## InAl2NP2 (I-4m2), -1.5% uniaxial strain along [001]
r²SCAN results
energy relative to the unstrained cell: 0.945 meV/atom
uniaxial stress, positive in tension: -1.066 GPa

## triclinic In₂MgSe₂Te₂ (P1, triclinic)
PET-OMat-S (machine-learned potential) results
formation energy: -0.62 eV per atom